Within hybrid DFT (HSE06), C_O-Si_Hf in polar orthorhombic hafnium oxide (#29) (charge -1, spin 1/2, on the O site with 4 Hf at a mean 2.18 Å, about C1 symmetry, nucleus: Hf with 6 O at 2.04 to 2.25 Å and 1 C at 2.32 Å, 2.32 Å from the atom with the most spin) (remark: this charge is never the stable one; the electron may be partly the host's own) is found to have a net spin on the atom (in its Voronoi cell) of 0.045 electrons, a net s spin on the atom (in its PAW sphere) of 0.001 electrons, a net p spin on the atom (in its PAW sphere) of 0.003 electrons and a net d spin on the atom (in its PAW sphere) of 0.034 electrons. Within r²SCAN on HSE06 geometries, Mg_Si-O_C in 4H-silicon carbide (#186) (4H polytype, charge -1, spin 1/2, on the hexagonal site of C and the quasi-cubic site of Si, about Cs symmetry, nucleus: C with 4 Si at 1.88 to 1.90 Å, 4.45 Å from the atom with the most spin) is found to have a net spin on the atom (in its Voronoi cell) of 0.022 electrons.